Computed values

crystal	space group	system	method	remark	substitutional energy [eV]
Pt6AuGa	P4/mmm	substitutional mercury on the gold site (HgAu), 1/4 substitution	r2SCAN-L	doubtful: it includes the strain energy of another functional's geometry	0.04
BaHfAs2O8	P-3	substitutional bismuth on the arsenic site (BiAs), 1/6 substitution	WC	doubtful: it includes the strain energy of another functional's geometry	3.33
CdZn2SeTe2	Cm	substitutional phosphorus on the tellurium site (PTe) (next to 2 Cd and 2 Zn), 1/12 substitution	SG4	doubtful: it includes the strain energy of another functional's geometry	1.13
CdSe	Fm-3m	As substituting for Se, 1 in 27	DFT (LDA)	doubtful: it includes the strain energy of another functional's geometry	1.44
PtNi3	P63/mmc	Mn substituting for Ni, 1 in 18	DFT-r2SCAN	-	-1.03
B1 aluminum nitride	-	substitutional palladium on the aluminum site (PdAl), 1/27 substitution	r2SCAN+rVV10	-	6.61
SnGe5S3Te3	P1	substitutional gallium on the germanium site (GaGe) (site 3 of 5), 1/10 substitution	SOGGA	doubtful: it includes the strain energy of another functional's geometry	-0.11
Al2CS	P-4m2	substitutional arsenic on the carbon site (AsC), 1/8 substitution	DFT-PBEsol	doubtful	-0.41
Cs2TaSBr5	I4mm	substitutional chlorine on the bromine site (ClBr) (site 2 of 2), 1/20 substitution	PET-OMat-S (machine-learned potential)	-	-0.56
Ta3ReS6Se2	Cm	P substituting for Se, 1 in 4	MS0	doubtful: it includes the strain energy of another functional's geometry	1.60
CaRuZn	C2/m	substitutional strontium on the calcium site (SrCa), 1/12 substitution	DFT-PBEsol	-	0.59
rhombohedral B13C2	-	substitutional indium on the boron site (InB) (next to 2 C), 1/26 substitution	DFT-r2SCAN	-	2.99
La2YPt4Ga3	C222	substitutional lead on the gallium site (PbGa) (8-fold site), 1/9 substitution	DFT-PBEsol	-	0.39
Cr	Pm-3n	Co substituting for Cr (12-fold site), 1 in 32	DFT-r2SCAN	-	0.17
Rb2MnBr4	I4/mmm	substitutional strontium on the rubidium site (SrRb), 1/8 substitution	DFT-r2SCAN	-	0.68
La2Ir2Cu	C2/m	substitutional hafnium on the lanthanum site (HfLa), 1/12 substitution	DFT (LDA)	doubtful: it includes the strain energy of another functional's geometry	0.30